Computed values

FeB2 (Pnma) by DD-r²SCANH → lowest direct band-to-band transition energy minus band gap in DD-r2SCANH 0.28 eV
InGaAl₂O₆ (C2/c) by DD-r²SCANH with spin-orbit coupling → lowest direct band-to-band transition energy minus band gap in DD-r2SCANH 0.00 eV
ZnSnN2 (P3m1) by DD-r²SCANH with spin-orbit coupling → lowest direct band-to-band transition energy minus band gap in DD-r2SCANH 0.27 eV
YZnPO (R3̄m) by DD-r²SCANH with spin-orbit coupling → lowest direct band-to-band transition energy minus band gap in DD-r2SCANH 0.06 eV
Cu2CdSiTe2Se2 (Fmm2) by DD-r²SCANH with spin-orbit coupling → lowest direct band-to-band transition energy minus band gap in DD-r2SCANH 0.00 eV
Al₂CS (Pna2₁) by DD-r²SCANH → lowest direct band-to-band transition energy minus band gap in DD-r2SCANH 0.00 eV
chalcopyrite CuAlS₂ by DD-r²SCANH with spin-orbit coupling → lowest direct band-to-band transition energy minus band gap in DD-r2SCANH 0.00 eV
AgZnInSe₃ (I4̄2d) by DD-r²SCANH with spin-orbit coupling → lowest direct band-to-band transition energy minus band gap in DD-r2SCANH 0.00 eV
Rh2O3(II)-type Ga₂O₃ by DD-r²SCANH with spin-orbit coupling → lowest direct band-to-band transition energy minus band gap in DD-r2SCANH 0.16 eV
AgNbO₃ (Pm3̄m) by DD-r²SCANH with spin-orbit coupling → lowest direct band-to-band transition energy minus band gap in DD-r2SCANH 0.15 eV
CaCuSF (P4/nmm) by DD-r²SCANH with spin-orbit coupling → lowest direct band-to-band transition energy minus band gap in DD-r2SCANH 0.00 eV
Ba₃WO₆ (Fm3̄m) by DD-r²SCANH with spin-orbit coupling → lowest direct band-to-band transition energy minus band gap in DD-r2SCANH 0.04 eV